DFT results

Na2TlIrCl8 (P2/m); r2SCAN+rVV10; conduction-band density-of-states effective mass: 3.4 m_0; Nc at 300 K: 1.6e+20 cm⁻³; spacing of the two lowest CBs: 1.09 eV; hole effective mass mh*: 4.6 m_0; valence-band density-of-states effective mass: 7.3 m_0; 300 K effective density of valence-band states NV: 4.9e+20 cm⁻³
RaSnTeO6 (P312); DFT-r2SCAN; conduction-band density-of-states effective mass: 0.42 m_0; Nc at 300 K: 6.8e+18 cm⁻³; spacing of the two lowest CBs: 2.95 eV; hole effective mass mh*: 4.1 m_0; valence-band density-of-states effective mass: 12 m_0; 300 K effective density of valence-band states NV: 1.1e+21 cm⁻³
Sr2UPuO6 (P21/c); r2SCAN+U; conduction-band density-of-states effective mass: 1.9 m_0; Nc at 300 K: 6.6e+19 cm⁻³; energy separation to the next conduction band of the same spin: 0.04 eV; spin splitting between the conduction band edges: 0.57 eV; hole effective mass mh*: 26 m_0; valence-band density-of-states effective mass: 8.0 m_0
NiNpMoO6 (P-31c); r2SCAN+U; conduction-band density-of-states effective mass: 3.8 m_0; Nc at 300 K: 1.8e+20 cm⁻³; energy separation to the next conduction band of the same spin: 0.22 eV; spin splitting between the conduction band edges: 0.57 eV; hole effective mass mh*: 2.2 m_0; valence-band density-of-states effective mass: 3.3 m_0
C2H3CdCl2N3S (P21/c); r2SCAN+rVV10; conduction-band density-of-states effective mass: 14 m_0; Nc at 300 K: 1.3e+21 cm⁻³; spacing of the two lowest CBs: 0.00 eV; hole effective mass mh*: 7.4 m_0; valence-band density-of-states effective mass: 6.6 m_0; 300 K effective density of valence-band states NV: 4.3e+20 cm⁻³
RaCu2O4 (I41/a); DFT-r2SCAN; conduction-band density-of-states effective mass: 22 m_0; Nc at 300 K: 2.5e+21 cm⁻³; spacing of the two lowest CBs: 0.00 eV; hole effective mass mh*: 5.5 m_0; valence-band density-of-states effective mass: 17 m_0; 300 K effective density of valence-band states NV: 1.8e+21 cm⁻³
TlLuTe2 (R-3m); r2SCAN+rVV10; conduction-band density-of-states effective mass: 2.3 m_0; Nc at 300 K: 8.6e+19 cm⁻³; spacing of the two lowest CBs: 0.28 eV; hole effective mass mh*: 0.22 m_0; valence-band density-of-states effective mass: 0.22 m_0; 300 K effective density of valence-band states NV: 2.6e+18 cm⁻³
Sr2CrO3Br (P4/nmm); r2SCAN+U+rVV10; conduction-band density-of-states effective mass: 3.8 m_0; Nc at 300 K: 1.8e+20 cm⁻³; energy separation to the next conduction band of the same spin: 0.01 eV; hole effective mass mh*: 3.7 m_0; valence-band density-of-states effective mass: 6.6 m_0; 300 K effective density of valence-band states NV: 4.2e+20 cm⁻³
FrCr(CO3)2 (R-3); r2SCAN+U; conduction-band density-of-states effective mass: 6.6 m_0; Nc at 300 K: 4.3e+20 cm⁻³; energy separation to the next conduction band of the same spin: 0.37 eV; spin splitting between the conduction band edges: 0.70 eV; hole effective mass mh*: 6.1 m_0; valence-band density-of-states effective mass: 12 m_0
Bi2GeS4 (Pnma); r2SCAN+rVV10; conduction-band density-of-states effective mass: 0.53 m_0; Nc at 300 K: 9.6e+18 cm⁻³; spacing of the two lowest CBs: 0.00 eV; hole effective mass mh*: 1.0 m_0; valence-band density-of-states effective mass: 1.6 m_0; 300 K effective density of valence-band states NV: 5.2e+19 cm⁻³
C16H15NOS (P1); r2SCAN+rVV10; conduction-band density-of-states effective mass: 5.1 m_0; Nc at 300 K: 2.9e+20 cm⁻³; spacing of the two lowest CBs: 1.19 eV; hole effective mass mh*: 11 m_0; valence-band density-of-states effective mass: 7.6 m_0; 300 K effective density of valence-band states NV: 5.2e+20 cm⁻³
NaNiRhCl6 (P-31c); r2SCAN+U; conduction-band density-of-states effective mass: 16 m_0; Nc at 300 K: 1.6e+21 cm⁻³; energy separation to the next conduction band of the same spin: 0.00 eV; spin splitting between the conduction band edges: 0.01 eV; hole effective mass mh*: 4.9 m_0; valence-band density-of-states effective mass: 9.2 m_0
BaLaIO6 (P312); DFT-r2SCAN; conduction-band density-of-states effective mass: 0.63 m_0; Nc at 300 K: 1.2e+19 cm⁻³; spacing of the two lowest CBs: 2.77 eV; hole effective mass mh*: 1.9 m_0; valence-band density-of-states effective mass: 1.8 m_0; 300 K effective density of valence-band states NV: 5.9e+19 cm⁻³
AgAlGeTe4 (I-4); r2SCAN+rVV10; conduction-band density-of-states effective mass: 0.40 m_0; Nc at 300 K: 6.3e+18 cm⁻³; spacing of the two lowest CBs: 1.43 eV; hole effective mass mh*: 0.48 m_0; valence-band density-of-states effective mass: 1.1 m_0; 300 K effective density of valence-band states NV: 2.8e+19 cm⁻³
Rb2ReBr4F2 (C2/m); r2SCAN+rVV10; conduction-band density-of-states effective mass: 11 m_0; Nc at 300 K: 8.8e+20 cm⁻³; energy separation to the next conduction band of the same spin: 0.61 eV; hole effective mass mh*: 5.3 m_0; valence-band density-of-states effective mass: 5.5 m_0; 300 K effective density of valence-band states NV: 3.3e+20 cm⁻³
CsKPtF6 (P-31c); DFT-r2SCAN; conduction-band density-of-states effective mass: 30 m_0; Nc at 300 K: 4.1e+21 cm⁻³; spacing of the two lowest CBs: 0.00 eV; valence-band density-of-states effective mass: 49 m_0; 300 K effective density of valence-band states NV: 8.5e+21 cm⁻³; energy separation between the two highest valence bands: 0.00 eV
La2NpPuN6 (P21/c); DFT-r2SCAN; conduction-band density-of-states effective mass: 11 m_0; Nc at 300 K: 8.9e+20 cm⁻³; energy separation to the next conduction band of the same spin: 0.12 eV; hole effective mass mh*: 8.7 m_0; valence-band density-of-states effective mass: 7.1 m_0; 300 K effective density of valence-band states NV: 4.7e+20 cm⁻³
BaCeV2O8 (P-3m1); DFT-r2SCAN; conduction-band density-of-states effective mass: 46 m_0; Nc at 300 K: 7.9e+21 cm⁻³; spacing of the two lowest CBs: 0.11 eV; hole effective mass mh*: 2.2 m_0; valence-band density-of-states effective mass: 3.7 m_0; 300 K effective density of valence-band states NV: 1.8e+20 cm⁻³
KMgInCl4 (P21/m); r2SCAN+rVV10; conduction-band density-of-states effective mass: 1.2 m_0; Nc at 300 K: 3.4e+19 cm⁻³; spacing of the two lowest CBs: 0.00 eV; hole effective mass mh*: 2.0 m_0; valence-band density-of-states effective mass: 3.3 m_0; 300 K effective density of valence-band states NV: 1.5e+20 cm⁻³
CaYAgTe3 (P21/m); r2SCAN+rVV10; conduction-band density-of-states effective mass: 0.48 m_0; Nc at 300 K: 8.3e+18 cm⁻³; spacing of the two lowest CBs: 0.27 eV; hole effective mass mh*: 0.46 m_0; valence-band density-of-states effective mass: 0.77 m_0; 300 K effective density of valence-band states NV: 1.7e+19 cm⁻³
C10H7Br3N2O (P-1); r2SCAN+rVV10; conduction-band density-of-states effective mass: 4.0 m_0; Nc at 300 K: 2e+20 cm⁻³; spacing of the two lowest CBs: 0.16 eV; hole effective mass mh*: 8.8 m_0; valence-band density-of-states effective mass: 9.7 m_0; 300 K effective density of valence-band states NV: 7.5e+20 cm⁻³
KMo2O6F (C2/c); DFT-r2SCAN; conduction-band density-of-states effective mass: 7.8 m_0; Nc at 300 K: 5.4e+20 cm⁻³; spacing of the two lowest CBs: 0.05 eV; hole effective mass mh*: 7.0 m_0; valence-band density-of-states effective mass: 8.3 m_0; 300 K effective density of valence-band states NV: 6.1e+20 cm⁻³
SrCa2O3 (P-3m1); DFT-r2SCAN; conduction-band density-of-states effective mass: 1.3 m_0; Nc at 300 K: 3.7e+19 cm⁻³; spacing of the two lowest CBs: 2.04 eV; hole effective mass mh*: 1.5 m_0; valence-band density-of-states effective mass: 2.6 m_0; 300 K effective density of valence-band states NV: 1e+20 cm⁻³
BaAg2Te2 (P-1); r2SCAN+rVV10; conduction-band density-of-states effective mass: 0.21 m_0; Nc at 300 K: 2.4e+18 cm⁻³; spacing of the two lowest CBs: 0.10 eV; hole effective mass mh*: 0.71 m_0; valence-band density-of-states effective mass: 1.6 m_0; 300 K effective density of valence-band states NV: 4.9e+19 cm⁻³
Na3As (P63cm); DFT-r2SCAN; conduction-band density-of-states effective mass: 0.10 m_0; Nc at 300 K: 8.2e+17 cm⁻³; spacing of the two lowest CBs: 1.20 eV; hole effective mass mh*: 1.8 m_0; valence-band density-of-states effective mass: 3.9 m_0; 300 K effective density of valence-band states NV: 1.9e+20 cm⁻³
TlFeMo2O8 (Pnma); r2SCAN+U; conduction-band density-of-states effective mass: 17 m_0; Nc at 300 K: 1.8e+21 cm⁻³; energy separation to the next conduction band of the same spin: 0.00 eV; hole effective mass mh*: 5.0 m_0; valence-band density-of-states effective mass: 8.7 m_0; 300 K effective density of valence-band states NV: 6.4e+20 cm⁻³
TlHg6Se4Br5 (I4/m); r2SCAN+rVV10; conduction-band density-of-states effective mass: 0.39 m_0; Nc at 300 K: 6e+18 cm⁻³; spacing of the two lowest CBs: 0.33 eV; hole effective mass mh*: 1.4 m_0; valence-band density-of-states effective mass: 2.1 m_0; 300 K effective density of valence-band states NV: 7.7e+19 cm⁻³
AuNpO2(TeO3)2 (C2/m); r2SCAN+rVV10; conduction-band density-of-states effective mass: 31 m_0; Nc at 300 K: 4.3e+21 cm⁻³; spacing of the two lowest CBs: 0.27 eV; hole effective mass mh*: 6.4 m_0; effective hole mass in the layer plane: 5.2 m_0; valence-band density-of-states effective mass: 12 m_0
LiAgMgCl4 (Imma); DFT-r2SCAN; conduction-band density-of-states effective mass: 0.40 m_0; Nc at 300 K: 6.3e+18 cm⁻³; spacing of the two lowest CBs: 1.20 eV; hole effective mass mh*: 2.1 m_0; valence-band density-of-states effective mass: 3.1 m_0; 300 K effective density of valence-band states NV: 1.3e+20 cm⁻³
C4H7NO4 (C2/c); r2SCAN+rVV10; conduction-band density-of-states effective mass: 4.0 m_0; Nc at 300 K: 2e+20 cm⁻³; spacing of the two lowest CBs: 0.17 eV; hole effective mass mh*: 3.4 m_0; valence-band density-of-states effective mass: 5.7 m_0; 300 K effective density of valence-band states NV: 3.4e+20 cm⁻³
Ca2H2Te (I4/mmm); DFT-r2SCAN; conduction-band density-of-states effective mass: 0.70 m_0; Nc at 300 K: 1.5e+19 cm⁻³; spacing of the two lowest CBs: 1.25 eV; hole effective mass mh*: 0.54 m_0; valence-band density-of-states effective mass: 4.4 m_0; 300 K effective density of valence-band states NV: 2.3e+20 cm⁻³
ZnC4O4·2H2O (C2/c); DFT-r2SCAN; conduction-band density-of-states effective mass: 15 m_0; Nc at 300 K: 1.4e+21 cm⁻³; spacing of the two lowest CBs: 0.00 eV; hole effective mass mh*: 7.5 m_0; valence-band density-of-states effective mass: 8.0 m_0; 300 K effective density of valence-band states NV: 5.7e+20 cm⁻³